Calculated properties

Q: What does r2SCAN-D4/SMD//B3LYP-D4 give for the reaction in water in which H2SO5 oxidizes the Si–C bond of Si(OH)F2-CH3 (a molecular model of an organosilicate low-k material) (3 further explicit waters, etchant at 1 mol/L, its parts already together, multistep oxidation) (remark: this method missed its lab check; the change with temperature is unreliable; B3LYP-D4 and ωB97M-V disagree, so the saddle may be misplaced)?
A: The lg(k/s⁻¹) per bond from Eyring theory at 80 °C and c(preassociated etchant) = 1 mol/L is -0.5 and the lg(k/s⁻¹) per bond from Eyring theory at 130 °C and c(preassociated etchant) = 1 mol/L is 0.0.

Task: estimate the PBE0-D3(BJ)/SMD//B3LYP-D4 result for the aqueous cleavage of the Si-N bond of Si(OSiH3)3-NHSiH3 (a cluster model of silicon oxynitride) by water (helped by NH3) (3 further explicit waters, etchant at 1 mol/L, associative path) (remark: this method missed its lab check; the change with temperature is unreliable; ωB97M-V's Si-N barriers are far below those from measured etch rates).
Answer: log10 k (Eyring, per bond, k in s⁻¹, 80 °C, 1 M etchant) 2.8